Calculated properties

DD-RSH-CAM with spin-orbit coupling run on SbTe2F6 [P-1, #2] finished: calculated DD-RSH-CAM minimum direct gap minus fundamental gap = 0.37 eV
DD-RSH-CAM with spin-orbit coupling run on Ga4As2O9 [P2/m, #10] finished: calculated DD-RSH-CAM minimum direct gap minus fundamental gap = 0.00 eV
DD-RSH-CAM with spin-orbit coupling run on Ta3Ir4Al2Sb3 [P-43m, #215] finished: calculated DD-RSH-CAM minimum direct gap minus fundamental gap = 0.02 eV
DD-RSH-CAM with spin-orbit coupling run on BaAg2SiS4 [I-42m, #121] finished: calculated DD-RSH-CAM minimum direct gap minus fundamental gap = 0.46 eV
DD-RSH-CAM with spin-orbit coupling run on Bi2OF4 [C2/c, #15] finished: calculated DD-RSH-CAM minimum direct gap minus fundamental gap = 0.03 eV
DD-RSH-CAM with spin-orbit coupling run on CuAl3PN5 [P21, #4] finished: calculated DD-RSH-CAM minimum direct gap minus fundamental gap = 0.20 eV
DD-RSH-CAM with spin-orbit coupling run on ZnBeS2 [Pna21, #33] finished: calculated DD-RSH-CAM minimum direct gap minus fundamental gap = 0.09 eV
DD-RSH-CAM with spin-orbit coupling run on perovskite LaZrO2N finished: calculated DD-RSH-CAM minimum direct gap minus fundamental gap = 0.00 eV
DD-RSH-CAM with spin-orbit coupling run on ordered K0.5Li0.5Ba0.5Sr0.5H3 [F-43m, #216] finished: calculated DD-RSH-CAM minimum direct gap minus fundamental gap = 0.41 eV
DD-RSH-CAM with spin-orbit coupling run on γ-Ge3N4 finished: calculated DD-RSH-CAM minimum direct gap minus fundamental gap = 0.05 eV
DD-RSH-CAM with spin-orbit coupling run on Li2Ba2AgAsTe2 [P63mc, #186] finished: calculated DD-RSH-CAM minimum direct gap minus fundamental gap = 0.22 eV
DD-RSH-CAM with spin-orbit coupling run on In3Ga4Al5As12 [I-4, #82] finished: calculated DD-RSH-CAM minimum direct gap minus fundamental gap = 0.00 eV